Formula; Symmetry; System; Method; Remark; Result
CuRh3Y2; R-3m; V_Rh^{0}, 24-site supercell; rev-vdW-DF2; -; DOS within ~0.4 eV of EF 0.755 states/eV per atom
ZrSc3; P-6m2; Hf_Zr, substituted fraction x = 1/9; r2SCAN+SOC; -; DOS within ~0.4 eV of EF 1.512 states/eV per atom
Ge2S3Se; Cm; Te substituting for Se, 1 in 6; r2SCAN+D3(BJ); -; "lattice parameter a 10.78 Å; unit-cell edge length b 5.937 Å; lattice constant c 6.094 Å; ⟨d⟩ from the doped site to its 2 NNs 2.557 Å; change in average atomic volume 1.622 %"
V2K2HF3Cl4; Fmmm; -; PBEsol+DMFT; -; calculated energy band gap 1.31 eV
SnZrHfN; P-6m2; -; MS1; -; DOS within ~0.4 eV of EF 0.426 states/eV per atom
ZrSb; Cmcm; (010) surface, 10.4 Å thick film; HISS; -; DOS within ~0.2 eV of EF 0.493 states/eV per atom
CaRh2GaSi; P4/nmm; -; GGA-PBEsol; -; "DOS within ~0.2 eV of EF 0.354 states/eV per atom; G_Hill 47.62 GPa; modulus of elasticity (Hill average) 127.8 GPa; elastic stiffness coefficient c11 193.3 GPa; elastic stiffness coefficient c12 95.00 GPa; elastic stiffness coefficient c13 112.6 GPa"
CuNiZr4; P4/mcc; Cu_Zr^{0}, relative to the pure elements, supercell of 24 atoms; MACE-MPA-0 (machine-learned potential); -; ΔEf 0.71 eV
Zn2AuBaSi; I4mm; (100) surface, 6.6 Å thick film; LDA; -; WF 3.17 eV
Zn7Se5Te2; R3m; V_Zn^{0} (site 7 of 7), relative to the pure elements, supercell of 42 atoms; vdW-DF-C09; doubtful: it includes the strain energy of another functional's geometry; ΔEf 2.84 eV
phosphonium bromide; P4/nmm; -; HSE06+D3; -; volume 13.1 Å^3/atom
Ga3In2NiY3; P31m; Cd_Ga, substituted fraction x = 1/9; GGA-PBEsol; -; ΔE_sub 0.41 eV
Nb6Ta2Ti; C2/m; V_Ta^{0}, 36-site supercell; HISS; -; DOS within ~0.4 eV of EF 1.057 states/eV per atom
Al2Zn2Au5; C2/m; -; r2SCAN+SOC; doubtful: it includes the strain energy of another functional's geometry; formation energy per atom -0.27 eV per atom
AuPt5V4; P4/mmm; -; r²SCAN; -; "lattice parameter a 2.712 Å; lattice constant c 19.71 Å; D_calc 15.76 g cm⁻³; mean distance to the closest neighbouring atom 2.678 Å; minimum distance between any two atoms 2.626 Å"
HgCdSSe; P3m1; -; HSEsol; -; calculated energy band gap 0.59 eV
Pt2BaAs2; I4/mmm; V_As^{0} (4-fold site), relative to the pure elements, supercell of 30 atoms; GGA-PBEsol; -; ΔEf 1.51 eV
Ni4SrO8; R-3m; Mg_Ni (site 1 of 2), x_Mg = 25%; PBEsol+DMFT; -; "largest persistent d-electron local moment in the paramagnet 0.000 μ_B; maximum instantaneous local moment of a d shell 1.186 μ_B"
Zr2HfS3Se3; Cm; sheet, number of layers: 2; r2SCAN+D3(BJ); -; calculated energy band gap 0.99 eV
Bi4CeLaLi6; C2/m; -; GGA-PBEsol; -; formation energy per atom -0.71 eV per atom
chalcopyrite silver aluminium sulfide; -; Te_Al, substituted fraction x = 1/10; MACE-MPA-0+D3(BJ) (machine-learned potential); -; ΔE_sub 4.19 eV
SnGa3Pt4Sr2; P-4m2; Cd_Sn, substituted fraction x = 1/4; GGA-PBEsol; -; ΔE_sub 0.66 eV
Hf2MoRu; P4/mmm; (110) surface, 6.8 Å film; HSE; doubtful: it includes the strain energy of another functional's geometry; E_surf 2.53 J/m2
Mo2Hf2C3Si; P3m1; Fe_Mo (site 3 of 4), x_Fe = 25%; r2SCAN-L; -; DOS within ~0.4 eV of EF 0.405 states/eV per atom